First-principles data

RbScS2 (space group P6_3/mmc, #194), in the CsScS2 lattice by DD-PBE0 -> calculated band gap 3.2 eV
TaW3Ir2 (space group Cmmm, #65) by DFT-LDA -> volume 15 Å³ per atom
Pt5CuP (space group P4/mmm), -0.75% biaxial strain in the (001) plane by HSE -> density of states within about 0.2 eV of the Fermi level 0.477 states/eV per atom
TiVO3 (space group Pm-3m) by PET-OMat-S (machine-learned potential) (remark: not the ground state) -> lowest optical phonon at the zone centre (negative if imaginary) -196.3 cm⁻¹
MgO (space group Pm-3m) by r2SCAN+SOC -> calculated band gap 3.5 eV [experiment: MgO (Fm-3m): band gap = 7.8 eV (direct)]
NaAuF4 (space group P4/mmm) by HSE -> calculated band gap 0.0 eV
SiCl3 (space group R-3) by r2SCAN+D3(BJ) -> hole mass (harmonic mean over directions) 2.321 m_e
Ga8Se5S3 (space group P3m1, #156), +2% biaxial strain in (0001), no Poisson relaxation by rev-vdW-DF2 -> energy relative to the unstrained cell 6.165 meV/atom, mean in-plane stress, positive in tension 2.213 GPa
LaAgSe (space group P4/nmm) by PET-MAD-S 1.6 (machine-learned potential) -> bulk modulus 34 GPa
YGe2 (space group I41/amd) by r2SCAN+SOC -> volume 22 Å³ per atom
Sr2ZrTaO6 (space group Fm-3m, #225) by WC -> density of states within about 0.2 eV of the Fermi level 0.193 states/eV per atom
Mg2CdY3Cu3 (space group Amm2, #38) by DFT-LDA -> density of states within about 0.2 eV of the Fermi level 0.818 states/eV per atom
Ti4InSiC2 (space group P-6m2, #187) by HSE12s -> density of states within about 0.2 eV of the Fermi level 0.298 states/eV per atom, shear modulus (Hill average) 126.9 GPa, Young's modulus (Hill average) 303.2 GPa, elastic constant C11 340.8 GPa, elastic constant C12 84.68 GPa, elastic constant C13 79.11 GPa
PdAg (space group P2_1/m, #11), in the AuAg lattice by GGA-PBEsol -> calculated band gap 0.0 eV
Hf5ZrC4N2 (space group C2/m, #12) by GGA-PBEsol -> energy of formation -1.4 eV per atom
InSbS (space group C2/m, #12) by MACE-MPA-0+D3(BJ) (machine-learned potential) -> volume 30 Å³ per atom